Q: What does DFT-HSE06 give for an O vacancy with added Cl near the interface of SiO2 on Si3N4 (0.2 Å into the amorphous Si3N4 from interface 1) (remark: one site in one model; a metastable level; the defect moves or rebonds away from this site; this method missed its lab check)?
A: The ε(0/-1) − E_VBM, a-Si3N4 is 1.52 eV.